Calculated properties

CaCu2AlSi (space group Imm2) was studied in r2SCAN meta-GGA, where its bulk modulus equals 88 GPa. Within r2SCAN meta-GGA, BaCa4Si3 (space group #123) is found to have a bulk modulus of 39 GPa. Within r2SCAN meta-GGA, Sr2CaMg9 (space group R-3m) is found to have a bulk modulus of 30 GPa. Hf2NiPt (space group P21/m) was studied in r2SCAN meta-GGA, where its bulk modulus equals 176 GPa. FeTi(PO4)2 (space group P1) was studied in r2SCAN+U, where its bulk modulus equals 133 GPa. Ba2Mg3Ga2 (space group #12) was studied in r2SCAN meta-GGA, where its bulk modulus equals 29 GPa. SrCuAlTe3 (space group #11) was studied in r2SCAN+rVV10, where its bulk modulus equals 44 GPa. Within r2SCAN meta-GGA, double perovskite LiBa2ReO6 is found to have a bulk modulus of 94 GPa. Within r2SCAN+rVV10, C4H7O2N (space group #4) is found to have a bulk modulus of 15 GPa. CuAg2Al6 (space group #71) was studied in r2SCAN meta-GGA, where its bulk modulus equals 97 GPa. Sc2Zn6Sn3 (space group #189) was studied in r2SCAN meta-GGA, where its bulk modulus equals 75 GPa. MgMnZrS4 (space group #74) was studied in r2SCAN meta-GGA, where its bulk modulus equals 70 GPa. SrNi2B2N (space group #139) was studied in r2SCAN meta-GGA, where its bulk modulus equals 157 GPa. Within r2SCAN meta-GGA, La2C2Se (space group #15) is found to have a bulk modulus of 74 GPa. Ca3Zn4Si4 (space group #71) was studied in r2SCAN meta-GGA, where its bulk modulus equals 69 GPa. Within r2SCAN meta-GGA, double perovskite La2ZnIrO6 is found to have a bulk modulus of 169 GPa. Ti6NbSn (space group #38) was studied in r2SCAN meta-GGA, where its bulk modulus equals 113 GPa. Sr2YSe3 (space group #164) was studied in r2SCAN+rVV10, where its bulk modulus equals 59 GPa. Within r2SCAN meta-GGA, V2PdC (space group R-3m) is found to have a bulk modulus of 219 GPa. Within r2SCAN meta-GGA, Sc2NbSi2 (space group #127) is found to have a bulk modulus of 116 GPa. RuPt2 (space group #71) was studied in r2SCAN meta-GGA, where its bulk modulus equals 269 GPa. CaNi3B2 (space group #191) was studied in r2SCAN meta-GGA, where its bulk modulus equals 180 GPa. MnP2O7 (space group #176) was studied in r2SCAN+U, where its bulk modulus equals 81 GPa. Within r2SCAN+U, Mn5Cr(PO4)6 (space group P1) is found to have a bulk modulus of 135 GPa.